DFT results

CoFeF6 in Imma was studied in r2SCAN+U, where its maximum local magnetic moment equals 4.08 Bohr magnetons, its Js equals 0.00 T and its energy gain of the FM state over the most stable alternative spin configuration equals -95 meV per magnetic atom.
Within r2SCAN+rVV10, NaFeSe2 in Pna21 is found to have a maximum local magnetic moment of 3.46 Bohr magnetons, a Js of 0.00 T and an energy gain of the FM state over the most stable alternative spin configuration of -436.6 meV per magnetic atom.
BaMnCrF7 in Imma was studied in PBE, where its maximum local magnetic moment equals 4.15 Bohr magnetons, its Js equals 0.00 T and its energy gain of the FM state over the most stable alternative spin configuration equals -4 meV per magnetic atom.
Within r2SCAN, LiCaFeF6 in P-31c (remark: the magnetic order is undecided) is found to have a maximum local magnetic moment of 4.04 Bohr magnetons, a Js of 0.00 T and an energy gain of the FM state over the most stable alternative spin configuration of 0.0 meV per magnetic atom.
Within r2SCAN+U, LiVOF3 in P21 (remark: the magnetic order is undecided) is found to have a maximum local magnetic moment of 0.76 Bohr magnetons, a Js of 0.17 T and an energy gain of the FM state over the most stable alternative spin configuration of 0.0 meV per magnetic atom.
Within r2SCAN+U+rVV10, Li2MnCl5 in I4/m is found to have a maximum local magnetic moment of 3.90 Bohr magnetons, a Js of 0.00 T and an energy gain of the FM state over the most stable alternative spin configuration of -19.4 meV per magnetic atom.
MgFe3Ge2 in P6/mmm was studied in PBE, where its maximum local magnetic moment equals 1.93 Bohr magnetons, its Js equals 0.00 T, its absolute DOS spin polarization at EF equals 0.0 % and its energy gain of the FM state over the most stable alternative spin configuration equals -30 meV per magnetic atom.
Within r2SCAN, Sc10Mn3Co8Ga3 in R-3m (remark: the magnetic order is undecided) is found to have a maximum local magnetic moment of 1.47 Bohr magnetons, a Js of 0.00 T, an absolute DOS spin polarization at EF of 2 % and an energy gain of the FM state over the most stable alternative spin configuration of -18 meV per magnetic atom.
Within PBE, V7B6S6 in P-31m is found to have a maximum local magnetic moment of 1.56 Bohr magnetons, a Js of 0.11 T, an absolute DOS spin polarization at EF of 33 % and an energy gain of the FM state over the most stable alternative spin configuration of 3 meV per magnetic atom.
Within r2SCAN, UAlSi in P63/mmc is found to have a maximum local magnetic moment of 2.41 Bohr magnetons, a Js of 0.00 T, an absolute DOS spin polarization at EF of 0.0 % and an energy gain of the FM state over the most stable alternative spin configuration of -30 meV per magnetic atom.
Within r2SCAN, HgMn(SeCN)4 in I-4 is found to have a maximum local magnetic moment of 3.92 Bohr magnetons, a Js of 0.00 T and an energy gain of the FM state over the most stable alternative spin configuration of -1 meV per magnetic atom.
Within r2SCAN+U+rVV10, RbMnCl4 in P21/c is found to have a maximum local magnetic moment of 3.76 Bohr magnetons, a Js of 0.28 T and an energy gain of the FM state over the most stable alternative spin configuration of 2 meV per magnetic atom.
Within r2SCAN, sodium trifluoromanganate in Pnma is found to have a maximum local magnetic moment of 4.21 Bohr magnetons, a Js of 0.00 T and an energy gain of the FM state over the most stable alternative spin configuration of -37 meV per magnetic atom.
Tl2CuNiCl6 in P4/mmm was studied in r2SCAN, where its maximum local magnetic moment equals 1.50 Bohr magnetons, its Js equals 0.01 T, its absolute DOS spin polarization at EF equals 19 % and its energy gain of the FM state over the most stable alternative spin configuration equals -17 meV per magnetic atom.
Zr2Ti6Ta in P3m1 was studied in r2SCAN, where its maximum local magnetic moment equals 0.77 Bohr magnetons, its Js equals 0.05 T and its absolute DOS spin polarization at EF equals 8 %.
Mg2CdMnTe4 in Pnma was studied in r2SCAN+rVV10, where its maximum local magnetic moment equals 4.39 Bohr magnetons, its Js equals 0.00 T and its energy gain of the FM state over the most stable alternative spin configuration equals -4.5 meV per magnetic atom.
LiCrH2 in P4/nmm was studied in r2SCAN, where its maximum local magnetic moment equals 2.66 Bohr magnetons, its Js equals 0.00 T, its absolute DOS spin polarization at EF equals 0.0 % and its energy gain of the FM state over the most stable alternative spin configuration equals -336.5 meV per magnetic atom.
Within r2SCAN, LiMnF3 in P21 is found to have a maximum local magnetic moment of 4.18 Bohr magnetons, a Js of 0.50 T and an energy gain of the FM state over the most stable alternative spin configuration of -15 meV per magnetic atom.
Within r2SCAN+U, Tl3MnF5 in P63/mcm is found to have a maximum local magnetic moment of 4.30 Bohr magnetons, a Js of 0.00 T and an energy gain of the FM state over the most stable alternative spin configuration of -2 meV per magnetic atom.
Within r2SCAN+U, CsMnTiOF5 in Imma is found to have a maximum local magnetic moment of 4.22 Bohr magnetons, a Js of 0.00 T and an energy gain of the FM state over the most stable alternative spin configuration of -7 meV per magnetic atom.
MgFeS2 in P4/mmm was studied in r2SCAN, where its maximum local magnetic moment equals 3.38 Bohr magnetons and its Js equals 0.00 T.
Within r2SCAN+U, NiFeVO4 in Cm is found to have a maximum local magnetic moment of 3.71 Bohr magnetons, a Js of 0.48 T and an energy gain of the FM state over the most stable alternative spin configuration of -74 meV per magnetic atom. Measurements on NiFeVO4 (spinel, Fd-3m) find a saturation moment per atom of 0.1 μB.
Within r2SCAN+U, manganous carbonate in P6322 is found to have a maximum local magnetic moment of 4.32 Bohr magnetons, a Js of 0.00 T and an energy gain of the FM state over the most stable alternative spin configuration of -9.5 meV per magnetic atom. Measurements on MnCO3 (calcite, R-3c) find an ordered moment of 5 μB (for Mn).
Ni4O5 in C2/m was studied in PBE+U (remark: the magnetic order is undecided), where its maximum local magnetic moment equals 1.75 Bohr magnetons, its Js equals 0.00 T, its absolute DOS spin polarization at EF equals 100 % and its energy gain of the FM state over the most stable alternative spin configuration equals -15 meV per magnetic atom.